Calculated properties

Task: estimate the LDA on r²SCAN+rVV10 geometries result for an isolated slab with 8 metal-atom layers built from bulk ferroelectric Pca21 HfO$_2$ in the (011) orientation (polar axis along c, 3 O per surface replaced by 2 F each, per 37 Å² cell) (remark: not checked against measurements).
Answer: parent-crystal ΔE vs. bulk monoclinic (P21/c) 48.6 meV per cation and vacuum level on the side the polarization points toward minus that on the opposite side -1.04 eV